DFT results

an interstitial O2 molecule in amorphous InGaZnO4 (cooled at 270 K/ps), at a site beside a void where it rests at charge 0 as a triplet O2 molecule, with O bonded to no metal, and O bonded to no metal / DD-PBE0 (remark: a learned potential made the glass; not checked against measurements, and a related check on crystals missed; one site in one model; includes a lasting rearrangement of the glass) / trap depth E_c − E_t (0/-2): 0.91 eV / trap depth E_c − E_t (0/-1): 1.02 eV / trap depth E_c − E_t (-1/-2): 0.79 eV